Task: estimate the HSEsol result for TiSnSi₂O₈ (Pmmm) (remark: doubtful: it includes the strain energy of another functional's geometry).
Answer: energy relative to the Immm order 7.704 meV/atom

Task: estimate the GGA-PBE result for SnSi₃O₈ (Cmmm).
Answer: energy relative to the Immm order -11.56 meV/atom

Q: What does GGA-PBEsol give for GeSi3O8 (Pmm2)?
A: The energy relative to the Immm order is 3.219 meV/atom.

Task: estimate the DFT-LDA result for Y₂InN₃ (C2/m) (remark: doubtful: it includes the strain energy of another functional's geometry).
Answer: energy relative to the Immm order -2.705 meV/atom

Q: What does r²SCAN give for TiV₃O₈ (Pmmm) (remark: doubtful: it includes the strain energy of another functional's geometry)?
A: The energy relative to the Immm order is 0.582 meV/atom.

Task: estimate the MACE-MPA-0 (machine-learned potential) result for Mg₂ZnO₃ (C2/c).
Answer: energy relative to the Immm order -1.800 meV/atom

Q: What does GGA-PBE give for Sn₃SiO₈ (Cmmm)?
A: The energy relative to the Immm order is -13.31 meV/atom.

Q: What does GGA-PBEsol give for Bi₂TaSbO₈ (Pmmm) (remark: doubtful: it includes the strain energy of another functional's geometry)?
A: The energy relative to the Immm order is -17.87 meV/atom.

Task: estimate the PW91 result for Sn₃GeO₈ (Cmmm) (remark: doubtful: it includes the strain energy of another functional's geometry).
Answer: energy relative to the Immm order -4.253 meV/atom

Q: What does GGA-PBEsol give for YSc₂N₃ (C2/m)?
A: The energy relative to the Immm order is -5.736 meV/atom.

Task: estimate the r²SCAN result for Mn₂ZnS₃ (C2/m) (C2/m ordering) (remark: not the ground state; doubtful: it includes the strain energy of another functional's geometry).
Answer: energy relative to the Immm order -15.57 meV/atom

Task: estimate the HSE06+D3(BJ) result for Li₂PdO₂ (C2) (remark: doubtful: it includes the strain energy of another functional's geometry).
Answer: energy relative to the Immm order 153.2 meV/atom